Simulation summary

amorphous Ti60Zr33Te7 oxide was studied in r2SCAN+rVV10 (remark: a learned potential made the glass), where its density equals 4.565 g/cm³, its Young's modulus equals 120 GPa, its mean coordination of the cations equals 5.86, its mean bond length equals 2.019 Å and its formation energy equals -3.26 eV/atom.

Within r2SCAN with HSE06's shift, non-crystalline In2O3–SiO2 (56.2 mol% In2O3, 43.8 mol% SiO2) (remark: a learned potential made the glass) is found to have a refractive index at 633 nm of 1.927.